DFT results

Compound  Symmetry  Functional  Result
LiAl$_2$TaW$_2$N$_6$  Cmcm  DFT-r2SCAN  electronic permittivity by r2SCAN 10.53
Mg$_{14}$MnIn  P$\bar{6}$m2  DFT-r2SCAN  density 2.42 g/cm³; energy above competing phases 24 meV/atom; cohesive energy 1.85 eV/atom; states at Fermi level 0.36 per eV per atom
CsNi$_3$Ge$_4$  R$\bar{3}$m  DFT-PBEsol  net magnetic moment 0.00 μB per atom
BaAl$_2$Ir$_2$O$_7$  P6$_3$/m  DFT-HSE06  volume 12.9 Å³ per atom